| compound | space group | method | remark | formation enthalpy [eV/atom] |
|---|---|---|---|---|
| NbSiC<sub>2</sub> | P6<sub>3</sub>mc | PBE | doubtful: it includes the strain energy of another functional's geometry | 0.11 |
| Cd<sub>5</sub>S<sub>4</sub>Te | I4/m | SevenNet-l3i5 (machine-learned potential) | - | -0.44 |
| PbTi<sub>2</sub>SnS<sub>6</sub> | P4/mmm | PET-OMAD-S (machine-learned potential) | - | -0.78 |
| ScBAl<sub>2</sub>N<sub>4</sub> | Pm | PBEsol | - | -1.28 |
| GeSi<sub>3</sub>O<sub>8</sub> | C2/m | SevenNet-l3i5 (machine-learned potential) | - | -2.35 |
| Pb<sub>2</sub>CGe | Pmn2<sub>1</sub> | PBEsol | - | 0.96 |
| Co<sub>3</sub>NiSi<sub>4</sub> | R3 | PBE | doubtful: it includes the strain energy of another functional's geometry | -0.54 |
| Be<sub>3</sub>SbBi | Pmm2 | PBE | - | 0.43 |